Computed values

## bare Co(0001) surface, ordered monolayer of the sulfonic acid C18H38O3S (R-SO3H → RSO3* + ½ H2, R = octadecyl), 3.17 molecules/nm², 1 per cell
BEEF-vdW on rev-vdW-DF2 geometries results
remark: not checked against measurements; uncertain by about 0.2 μB
change in the ferromagnetic slab's spin moment on coating: 0.1 μB per molecule